compound; symmetry; system; method; calculated smallest direct gap [eV]; observed
trigonal lead cadmium telluride Pb2CdTe3 (11-20) surface; P-3m1, #164; 11.1 Å thin film; N12-SX; 1.314; -
RbSnInCl6; P312; -; optB88-vdW; 2.968; -
HfTiSnS6; Cm; sheet, 2 layers; r2SCAN+D3(BJ); 1.088; -
orthorhombic ordered Cs0.5K0.5C; Pnma, #62; -; hybrid DFT (HSE06); 4.796; -
Na2CdSTe; P3m1; (11-20) surface, 11.4 Å film; N12-SX; 2.527; -
CoPbO6At; P312; (11-20) surface, 5.2 Å film; hybrid DFT (HSE06); 1.151; -
cubic radium thallium tantalum oxide Ra2TlTaO6 (110) surface; Fm-3m, #225; 6.0 Å thin film; hybrid DFT (HSE06); 1.872; -
tetragonal ordered In0.5Ga0.5As (100) surface; P-4m2, #115; 14.5 Å thin film; HISS; 1.458; bulk In0.5Ga0.5As (alloy, F-43m): band gap = 0.75 eV